Calculated properties

With DFT-r2SCAN, we obtain for Al1 Co1 La2 O6 in R3̄, No. 148 an a-axis length of 5.377 Å and a unit-cell parameter c of 13.07 Å.
Calculations on the (001) surface plane of Ag6 Al1 in C2/m, No. 12 (film thickness 18.8 Å) with EAM (force field) yield a surface energy σ of 1.11 J m⁻².
Calculations on the (112̄0) surface plane of Si2 Ta1 Ti1 in R3̄m, No. 166 (film thickness 3.6 Å) with DFT-PBEsol yield a vacuum work function of 4.42 eV.
Calculations on the (112̄0) surface plane of Cu1 In2 Ni1 Pd1 in P3m1, No. 156 (film thickness 4.3 Å) with DFT-r2SCAN yield a nearest-neighbor distance averaged over all atoms of 2.534 Å, a z_max − z_min of the slab's atomic positions of 2.859 Å and a closest atom–atom distance of 2.486 Å.